PBEsol gives 36H-SiC (P3m1) (-0.5% biaxial strain in the (0001) plane) a lowest optical phonon at the zone centre (negative if imaginary) of 25.77 cm⁻¹, a mean electronic relative permittivity of 7.160, a long-wavelength refractive index (mean over directions) of 2.676 and a birefringence (extraordinary less ordinary index) of 0.056. Measurements on unstrained SiC (3C, F-43m) find an electronic permittivity of 6.52 (300 K). Measurements on unstrained SiC (hexagonal (synthetic moissanite), P63mc) find a size of the birefringence of 0.043 (single crystal, at 589 nm). Measurements on unstrained SiC (trigonal) find a refractive index of 2.654 (293 K).
SevenNet-l3i5 (machine-learned potential) gives RhW4MoTa6 (Imm2, No. 44) a lowest optical phonon at the zone centre (negative if imaginary) of 63.21 cm⁻¹.
MACE-MPA-0+D3(BJ) (machine-learned potential) predicts that InHgTeI (P3m1, No. 156) has a lowest optical phonon at the zone centre (negative if imaginary) of 21.10 cm⁻¹.
PET-MAD-S 1.6+D3(BJ) (machine-learned potential) predicts that TeAsBr (P3m1, No. 156) has a lowest optical phonon at the zone centre (negative if imaginary) of 70.39 cm⁻¹.
SevenNet-0+D3(BJ) (machine-learned potential) predicts that Li2PtCl6 (Fm-3m) has a lowest optical phonon at the zone centre (negative if imaginary) of -197.1 cm⁻¹.
PET-MAD-S 1.6 (machine-learned potential) predicts that HfPb2Se4 (I4/mmm, No. 139) has a lowest optical phonon at the zone centre (negative if imaginary) of -81.99 cm⁻¹.
PBEsol gives OsCsF6 (R-3m, No. 166) a lowest optical phonon at the zone centre (negative if imaginary) of -28.78 cm⁻¹.
PET-OMat-S (machine-learned potential) gives V2SnO6 (C2/c, No. 15) a lowest optical phonon at the zone centre (negative if imaginary) of 72.24 cm⁻¹.
SevenNet-0 (machine-learned potential) predicts that Al2Ru5Ti3 (P4/mmm, No. 123) has a lowest optical phonon at the zone centre (negative if imaginary) of 57.83 cm⁻¹.
MACE-MPA-0 (machine-learned potential) predicts that LuGaO3 (R3m, No. 160) has a lowest optical phonon at the zone centre (negative if imaginary) of -98.70 cm⁻¹.
optB86b-vdW gives Pt2NiSn (P4/mmm) a lowest optical phonon at the zone centre (negative if imaginary) of 73.01 cm⁻¹.
PET-MAD-S 1.6 (machine-learned potential) gives AlWMo2 (P4/mmm, No. 123) a lowest optical phonon at the zone centre (negative if imaginary) of 140.5 cm⁻¹.